{"compound": "Ti-Ta-Nb compound TiTa₂Nb₂", "space_group": "C2/m", "system": "(100)-oriented surface, 6.7 Å film", "method": "DFT-HSE06", "density of states within about 0.2 eV of the Fermi energy [states/eV per atom]": 0.956}
{"compound": "Mg-La-Y-Ag compound MgLaYAg", "space_group": "P4mm", "system": "(110)-oriented surface, 5.3 Å film", "method": "DFT-PBEsol", "density of states within about 0.2 eV of the Fermi energy [states/eV per atom]": 0.973}
{"compound": "niobium telluride NbTe₂", "space_group": "P6₃/mmc", "system": "freestanding sheet, 1 layer", "method": "LDA (VWN)", "density of states within about 0.2 eV of the Fermi energy [states/eV per atom]": 0.782}
{"compound": "Y2Pd6B", "space_group": "R-3m", "system": "(0001) surface, 9.3 Å film", "method": "DFT-r2SCAN", "density of states within about 0.2 eV of the Fermi energy [states/eV per atom]": 0.408}